compound; space group; functional; lowest zone-centre optic mode frequency (negative when imaginary) [1/cm]
Ca₃Al₂Te₆; R3, no. 146; MACE-MPA-0 (machine-learned potential); 32.39